Simulation summary

Calculations on As4XeKrO6 (P1) with vdW-DF3-opt2 yield a density of 3.70 g/cm³.